crystal	symmetry	theory	remark	highest optical phonon frequency at Γ [1/cm]
CsRb2Ho(PO4)2	P-3m1	r2SCAN	without LO-TO splitting	1142
Mg$_{2}$S$_{4}$SeZn$_{3}$	I$\bar{4}$m2, tetragonal	r2SCAN	without LO-TO splitting	401
GaKTe$_{2}$	I$\bar{4}$2d, tetragonal	HSE06+D3	without LO-TO splitting	229
Er$_{2}$O$_{12}$S$_{3}$	Pbcn, orthorhombic	HSE06	without LO-TO splitting	1305
Zn3Ta2O8	C2/c	HSE06	without LO-TO splitting	834
BaBe$_{3}$O$_{4}$	P$\bar{6}$2c, hexagonal	HSE06	without LO-TO splitting	966
Bi$_{4}$GeTe$_{7}$	P$\bar{3}$m1, trigonal	r2SCAN+rVV10	without LO-TO splitting	152
ZrMoO5	C2/c	r2SCANh	without LO-TO splitting	995